Simulation summary

Compound & Symmetry & Case & Theory & Remark & Result \\
\hline
rhombohedral ZnPd$_{3}$Ca$_{2}$ & #166 & neutral palladium antisite on the zinc site, 24-atom simulation cell, with respect to the elemental phases & PBEsol & - & E$_{form}$ 0.10 eV \\
monoclinic BiAlSr$_{2}$O$_{6}$ & #14 & neutral bismuth vacancy, periodic cell with 40 atoms & PBEsol & - & computed HOMO-LUMO energy gap ΔE$_{HL}$ 0.000 eV \\
monoclinic Nb$_{10}$Ta$_{5}$ScC$_{8}$ & #8 & dopants on mutually distant sites & r2SCAN & - & electronic DOS in a window of about ±0.4 eV centered on the Fermi energy 0.435 states/eV per atom \\
chalcopyrite ZnSnP2 & I-42d & Ru substituting for Zn, 1 in 8 & r2SCAN & doubtful & substitutional energy 1.36 eV \\
monoclinic MnGeCl$_{4}$ & #12 & neutral chlorine antisite on the germanium site, periodic cell with 36 atoms & r2SCAN+rVV10 & - & average outward relaxation of the first-neighbor shell around the defect 0.372 Å; largest displacement of a host atom 0.555 Å \\
monoclinic W$_{3}$NbSe$_{5}$Te$_{3}$ & #8 & neutral selenium vacancy (site 1 of 5), periodic cell with 24 atoms & r2SCAN+SOC & - & electronic DOS in a window of about ±0.4 eV centered on the Fermi energy 0.262 states/eV per atom \\
FePt2Ni5 & Cmmm & neutral Pt-on-Ni antisite (site 1 of 3), 32-atom cell & PBEsol & - & electronic DOS in a window of about ±0.4 eV centered on the Fermi energy 1.254 states/eV per atom; spin polarization near E$_{F}$ -36.94 %; total magnetization of the cell 25.98 μ_B; largest local magnetic moment (spin contribution) 2.910 μ_B \\
trigonal PtCo$_{2}$Fe$_{3}$ (10-10) surface & #164 & 7.0 Å thin film & PBEsol & - & E$_{vac}$ − E$_{F}$ 4.32 eV \\
monoclinic NiHf$_{2}$P (010) surface & #11 & 7.1 Å thin film & r2SCAN & doubtful: it includes the strain energy of another functional's geometry & γ$_{surf}$ 2.34 J/m² \\
rhombohedral TlScCs$_{2}$I$_{6}$ & #148 & bromine replacing iodine, on 1 of 18 sublattice sites & WC & doubtful: it includes the strain energy of another functional's geometry & substitutional energy -0.56 eV \\
IrCo & - & (010) film, about 8 Å thick ({0001} on the underlying hexagonal axes), with Pt for the outermost Co & HSE06 & - & net magnetic moment μ 0.76 μ_B/atom \\
LaZnSi & P63/mmc & neutral La vacancy, 24-atom cell, from the pure elements & r2SCAN & - & E$_{form}$ 4.15 eV \\
monoclinic Al$_{2}$CaO$_{4}$ & #11 & carbon replacing oxygen (site 2 of 4), on 1 of 32 sublattice sites & r2SCAN & - & total magnetization of the cell 2 μ_B; largest local magnetic moment (spin contribution) 1.033 μ_B \\
Ir3Ga2Al & P4/mmm & In substituting for Ga, 1 in 8 & BEEF-vdW & - & substitutional energy 1.04 eV \\
cubic Mg$_{2}$Ca$_{6}$O & #225 & - & HSE06 & - & electronic DOS in a window of about ±0.4 eV centered on the Fermi energy 0.589 states/eV per atom \\
monoclinic BiAs$_{7}$Se$_{12}$ & #6 & - & PBEsol & - & formation energy -0.13 eV per atom \\